Calculated properties

Within r2SCAN+U, TlNb₃VCl₁₁ (No. 62) is found to have a size of the spin moment per niobium atom with spin-orbit interaction included of 0.18 Bohr magnetons and a size of the spin moment per vanadium atom with spin-orbit interaction included of 2.45 Bohr magnetons.
Within r²SCAN, Rb₂ReO₂F₄ (No. 36) is found to have a size of the spin moment per rhenium atom with spin-orbit interaction included of 0.33 Bohr magnetons.